{"formula": "TiMn2O5", "sg": "No. 36", "xc": "r2SCAN+U", "calculated energy gap [eV]": 0.2}
{"formula": "CuCo2Se2", "sg": "I4/mmm", "xc": "r²SCAN", "mean atomic volume [A^3/atom]": 21}
{"formula": "ZnCsP", "sg": "No. 194", "xc": "HSE", "calculated energy gap [eV]": 1.1}
{"formula": "V2Ti2C3P", "sg": "No. 194", "xc": "r²SCAN", "max. atomic moment [μB]": 0.12, "magnetization [T]": 0.04, "absolute spin polarisation at the Fermi level [%]": 11, "magnetic energy difference ΔE = E_other − E_FM (lowest-energy other order) [meV per magnetic atom]": 0.6}
{"formula": "Zr2As", "sg": "No. 194", "xc": "r²SCAN", "ρ_calc [g/cm3]": 7.36, "atomization energy per atom [eV/atom]": 5.46, "DOS at E_F [per eV per atom]": 0.93}
{"formula": "RhRuScSb", "sg": "No. 129", "xc": "r²SCAN", "net magnetization [Bohr magnetons per atom]": 0.0}
{"formula": "U2Si", "sg": "I4/mcm", "xc": "r²SCAN", "max. atomic moment [μB]": 1.37, "magnetization [T]": 0.00, "absolute spin polarisation at the Fermi level [%]": 0.0, "magnetic energy difference ΔE = E_other − E_FM (lowest-energy other order) [meV per magnetic atom]": -18}
{"formula": "InDyS3", "sg": "No. 155", "xc": "r2SCAN+rVV10", "mean atomic volume [A^3/atom]": 24}